| Crystal | Symmetry | System | Functional | Remark | Result |
|---|---|---|---|---|---|
| cubic NaHgPbSb (sodium mercury lead antimonide) | F-43m | - | MACE-MPA-0 (machine-learned potential) | - | bulk elastic modulus 29 GPa |
| rhombohedral Hf4InTe8 (hafnium indium telluride) | R-3m | neutral missing In atom (VIn), supercell size: 52 atoms | GGA-PBEsol | - | density of states within about 0.4 eV of the Fermi energy 0.338 states/eV per atom |
| monoclinic zirconium tetrafluoride | P21/c | - | sX-LDA | - | computed minimum direct band gap 8.128 eV |
| cubic intermetallic ScRhCoIn(110) slab | F-43m | film 8.8 angstroms in thickness | r²SCAN+rVV10 | - | density of states within about 0.2 eV of the Fermi energy 0.672 states/eV per atom |
| monoclinic VB2F8 | C2/m | O atom occupying a F lattice site (O_F) (site 3 of 3), 6.25% O substitution | r²SCAN+D3(BJ) | - | unit cell dimension a 9.396 angstrom; lattice constant b 6.010 angstrom; lattice parameter c 4.696 angstrom; mean distance between the dopant and the closest atom 1.423 angstrom; ΔV/V (per-atom volumes) -0.046 % |
| orthorhombic LiLa2O3H(010) slab | Immm | film 3.7 angstroms in thickness | HSE | - | film thickness measured between the outermost atomic centers 2.547 angstrom; shortest interatomic distance 1.780 angstrom |
| monoclinic intermetallic Y2Pd2Ga3 | C2/m | neutral missing Ga atom (VGa) (6-fold site), supercell size: 28 atoms | GGA-PBEsol | - | density of states within about 0.4 eV of the Fermi energy 0.600 states/eV per atom |
| CrRu5Si4 | P4/mmm | (110) surface, 8.2 Å film | HSE | not the ground state; doubtful: it includes the strain energy of another functional's geometry | surface energy per unit area 2.11 J m-2 |
| orthorhombic intermetallic Hf2Zn2Ga(100) slab | Cmmm | film 10.5 angstroms in thickness | r²SCAN | - | density of states within about 0.2 eV of the Fermi energy 0.701 states/eV per atom |
| Si4GeSn3 | Cmm2 | neutral Sn vacancy (next to 2 Si and 2 Sn), 32-atom cell, from the pure elements | rev-vdW-DF2 | doubtful: it includes the strain energy of another functional's geometry | E_form 1.34 eV |
| orthorhombic intermetallic NbW2Mo | Immm | - | r²SCAN | - | V/N 16.3 Å3/atom |
| Ir2MnTe6 (iridium manganese telluride) | - | (010) film, thickness ≈ 8 Å, indices referred to the ordered cell, Rh substituted for the outermost Ir | r²SCAN | doubtful | electron work function 4.79 eV |